Computed values

formula & symmetry & method & distance to the next valence band [eV] \\
\hline
Na3 Rh3 S8 Ti1 & R$\bar{3}$m & r2SCAN meta-GGA & 0.16 \\
F5 Hf1 Rb1 & Cmce & r2SCAN meta-GGA & 0.00 \\
Ag3 O4 V1 & Pmn2$_1$ & r2SCAN meta-GGA & 0.00 \\
Mg2 O3 Zn1 & Cc & r2SCAN meta-GGA & 0.01 \\
Rb2TlAlO4 & I-4 & r2SCAN meta-GGA & 0.05 \\
Br1 Cl1 I1 Nb1 O1 & C2 & r2SCAN+rVV10 & 0.03 \\
Cl10 Cs4 O1 Os2 & Pbca & r2SCAN+rVV10 & 0.00 \\
Ag1 Ga5 Se8 & P$\bar{4}$2m & r2SCAN+rVV10 & 0.00 \\
monoclinic Dy2O3 & C2/m & r2SCAN meta-GGA & 0.01 \\
H1 Pa1 S2 & R3m & r2SCAN+rVV10 & 0.54 \\
Bi2 Cs1 O4 Rb1 & C2 & r2SCAN meta-GGA & 0.59 \\
Ba1 Cu2 Hf1 S4 & I222 & r2SCAN meta-GGA & 1.19 \\
Ac2 Hg1 O4 & C2/m & r2SCAN meta-GGA & 0.01 \\
wurtzite-derived ZnSiN$_2$ & - & r2SCAN meta-GGA & 0.00 \\
C2 Sc1 Se2 Y3 & P3m1 & r2SCAN meta-GGA & 0.00 \\
CsRbZnBr4 & P21/m & r2SCAN+rVV10 & 0.00 \\
Bi2 Ca1 O4 & C2/c & r2SCAN meta-GGA & 0.00 \\
C6H6BrN5 & P21 & r2SCAN+rVV10 & 0.00 \\
Ca2NbWN5 & Cmc21 & r2SCAN meta-GGA & 0.11 \\
SrPmAgTe3 & P21/m & r2SCAN+rVV10 & 0.03 \\
Hf3 Na2 O8 Pb1 & R3m & r2SCAN meta-GGA & 0.94 \\
Li3 Se4 V1 & P$\bar{4}$3m & r2SCAN+rVV10 & 0.05 \\
C2 Hg1 I1 K1 N2 & Cmcm & r2SCAN+rVV10 & 0.22 \\
Au1 Ga1 Zr1 & F$\bar{4}$3m & r2SCAN meta-GGA & 0.00 \\
Rb3NaV2O7 & C2/m & r2SCAN meta-GGA & 0.01 \\
C$_{16}$H$_{12}$O$_{10}$ & P$\bar{1}$ & r2SCAN+rVV10 & 0.02 \\
C22H16N2O14 & P-1 & r2SCAN+rVV10 & 0.13 \\
Ba1 O5 Pm2 Pt1 & P4/mbm & r2SCAN meta-GGA & 0.06 \\
Ba3HfTa4O15 & Pc & r2SCAN meta-GGA & 0.00 \\
Sr2BeGe2O7 & P-421m & r2SCAN meta-GGA & 0.00 \\
Cu3 La1 S3 & P$\bar{3}$1m & r2SCAN meta-GGA & 0.00 \\
Fr2RbAsI6 & Fm-3m & r2SCAN+rVV10 & 0.00 \\